DFT results

rev-vdW-DF2//r2SCAN+rVV10 run on amorphous Si3N4 with 4.3 NH2 and 4.3 NH per nm², reaction N-H* + MoCl5 → N-MoCl4* + HCl at a full inhibitor layer of 1,2-ethanedithiol (bound by ethanedithiol + NH2* → C2H5S2* + NH3; 3.4 per nm²), less one molecule per cell,, 1.16 nm² cell (remark: not checked against measurements; its edge-sharing tetrahedra may be unusually reactive; one patch of a glass that a learned potential made; the reference layer relaxed to a lower form; the separated products may be too high; the slab has a lower form) finished: reaction energy (from the separated reactants to the separated products) = 0.11 eV